First-principles data

HSE06 run on tetragonal K₂SCl₄IBr [I4] (remark: doubtful: it includes the strain energy of another functional's geometry) finished: energy of mixing from K2SCl4Br2 and K2SCl4I2 in the I4/m structure = 4.456 meV/atom